First-principles data

Within PBE, CdZnBeTe$_3$ (space group Cc, no. 9) (remark: doubtful: it includes the strain energy of another functional's geometry) is found to have an energy of mixing from BeZn2Te3 and BeCd2Te3 in the Imm2 structure of 4.055 meV/atom.